Calculated properties

Formula; Symmetry; Theory; Volume per atom [Å³ per atom]
Ta3WAs4; Cm; MACE-MPA-0 (machine-learned potential); 17.2
HfTiZr4Sn4; P4/m; HSE06; 22.0